The neutral aluminum vacancy in L12 PuAl3 (32 atoms per supercell) was studied in HSE06 (remark: not the ground state), where its mean density of states in a window of roughly ±0.4 eV centred on E_F equals 0.347 states/eV per atom, its spin polarisation near the Fermi level equals -1.07 %, its total magnetic moment per cell equals 41.72 μ_B and its maximum atom-resolved spin moment equals 4.782 μ_B.
Within optPBE-vdW, a (001)-oriented surface of orthorhombic ScPtAl (#62) (7.5 Å thick film) is found to have a mean density of states in a window of roughly ±0.2 eV centred on E_F of 0.648 states/eV per atom.
A sheet of trigonal scandium(III) selenide (#164) (2-layer slab) was studied in rev-vdW-DF2, where its electron affinity χ equals 5.16 eV.
Lanthanum-site barium (14-fold site) in hexagonal La5AgPb3 (#193) (1/20 substitution) was studied in HSE06, where its mean density of states in a window of roughly ±0.4 eV centred on E_F equals 0.701 states/eV per atom.
A (11-20)-oriented surface of trigonal Ta3Cu2Al3 (#156) (10.9 Å thick film) was studied in PBEsol, where its mean density of states in a window of roughly ±0.2 eV centred on E_F equals 0.536 states/eV per atom.
Sb substituting for Sn (site 6 of 6) in Sn3Ge2 (Cm) (1 in 18) was studied in PBEsol, where its mean density of states in a window of roughly ±0.4 eV centred on E_F equals 0.436 states/eV per atom.
Silicon-site indium (site 2 of 2) in tetragonal MgBeSi2As4 (#82) (1/10 substitution) was studied in r²SCAN, where its a equals 5.612 Å, its c-axis lattice parameter equals 10.90 Å, its mean dopant-site bond length (CN = 4) equals 2.621 Å and its volume change per atom equals 1.473 %.
Within PET-OMat-S (machine-learned potential), hexagonal Ba2SrCl6 (#189) is found to have an E_f of -2.70 eV atom⁻¹.
Within PBEsol, a (111)-oriented surface of cubic manganese metal (#223) (4.1 Å thick film) (remark: doubtful) is found to have a net magnetic moment μ of 1.55 μB per atom.
The (100) surface of Ca2Cu2Ga (Immm) (6.3 Å film) was studied in HSE06, where its electron work function equals 2.85 eV.
A sheet of triclinic PdSe6I2 (#2) (4-layer slab) was studied in LDA, where its calculated band gap equals 0.79 eV.
orthorhombic CdHg3S4 (#38) was studied in r²SCAN, where its V/N equals 27.3 Å^3/atom.
Within MACE-MPA-0 (machine-learned potential), HfNb2C3 (P-3m1) is found to have an E_f of -0.73 eV atom⁻¹.
Within PBEsol, SnSi2Ge3 (C2/m) is found to have a V/N of 23.6 Å^3/atom.
monoclinic HfZr2Cr2N5 (#12) was studied in PET-OMat-S (machine-learned potential), where its V/N equals 10.9 Å^3/atom.
A (010)-oriented surface of orthorhombic TiW2NbO8 (#44) (3.4 Å thick film) was studied in r²SCAN, where its average nearest-neighbor distance ⟨d_NN⟩ equals 1.933 Å, its slab thickness between the outermost nuclei equals 2.573 Å and its shortest interatomic contact equals 1.882 Å.